A pair made of Si replacing Ga and a Ga vacancy in wurtzite gallium mononitride (charge 0, spin 1, about C1 symmetry, nucleus: Ga with 4 N at 1.93 to 1.95 Å, 1.93 Å from the atom with the most spin) was studied in HSE06 hybrid DFT (remark: the ground state is unsure; the isotropic part lacks core polarization), where its ⁶⁹Ga A-tensor eigenvalue of least magnitude equals -44.8 MHz, its ⁶⁹Ga A-tensor eigenvalue of intermediate magnitude equals -49.4 MHz and its principal value of A(⁶⁹Ga) with the greatest magnitude equals -50.9 MHz.